{"formula": "C4H12N2NiO6S2", "sg": "P21/c", "xc": "r2SCAN+rVV10", "C46 [GPa]": 4.8}
{"formula": "Zr4SnSiC2", "sg": "P-6m2", "xc": "r2SCAN meta-GGA", "unscreened free-carrier plasma energy ħω_p [eV]": 4.00, "lowest unscreened intraband plasma energy over electric-field directions [eV]": 2.26, "lowest plasmon excitation energy [eV]": 18.18, "solar absorptance of an opaque sample [%]": 46, "visible transmittance T_vis at a film thickness of 10 nm [%]": 27, "hyperbolic bandwidth [eV]": 0.00}
{"formula": "Ca4Pd3Ag", "sg": "Pmm2", "xc": "r2SCAN meta-GGA", "volume-normalized absorption cross section of a small nanosphere in water (400–700 nm) [μm²/μm³]": 31, "volume-normalized absorption cross section of a small nanosphere in water (700–1350 nm) [μm²/μm³]": 5.9}
{"formula": "Pd2AgSb2", "sg": "C2/m", "xc": "r2SCAN meta-GGA", "ε_2^inter(0.5 eV)": 72, "ε_2^inter(0.75 eV)": 53, "ε_2^inter(1 eV)": 44, "ε_2^inter(1.25 eV)": 39, "ε_2^inter(1.5 eV)": 28, "ε_2^inter(2 eV)": 15}
{"formula": "CaLa2YBi4", "sg": "P2/m", "xc": "r2SCAN+rVV10", "reflectance at 450 nm [%]": 35, "reflectance at 550 nm [%]": 30, "reflectance at 633 nm [%]": 33, "reflectance at 650 nm [%]": 33}
{"formula": "ZrAg5", "sg": "C2/m", "xc": "r2SCAN meta-GGA", "electric field gradient V_zz at Zr [×10²¹ V/m²]": 3.00, "Zr quadrupolar asymmetry parameter η_Q": 0.91, "Zr quadrupolar coupling magnitude [MHz]": 12.7, "highest pure quadrupole resonance frequency of zirconium [MHz]": 3.42}
{"formula": "Pd14AgAl", "sg": "Amm2", "xc": "r2SCAN meta-GGA", "Pd 4d orbital occupancy per atom": 9.3, "centre of gravity of the occupied Pd 4d states with respect to the Fermi energy [eV]": -2.52, "Ag 4d orbital occupancy per atom": 9.8, "centre of gravity of the occupied Ag 4d states with respect to the Fermi energy [eV]": -4.63, "Al 3p orbital occupancy per atom": 2.0, "centre of gravity of the occupied Al 3p states with respect to the Fermi energy [eV]": -3.91}
{"formula": "La4Ni3Ru", "sg": "Pmm2", "xc": "r2SCAN meta-GGA", "shortest Ni–Ni distance [Å]": 2.56, "distance between the nearest nickel and ruthenium atoms [Å]": 2.77, "distance between the nearest lanthanum and nickel atoms [Å]": 2.91, "distance between the nearest lanthanum and ruthenium atoms [Å]": 2.92}